First-principles data

Compound	Symmetry	Theory	Density of states within about 0.2 eV of the Fermi level [states/eV per atom]	Spin polarisation near the Fermi level [%]	Largest spin moment on one atom [μB]
Mo2IrCo2Pt3	Pmm2, orthorhombic	DFT-LDA	1.157	-10.59	1.432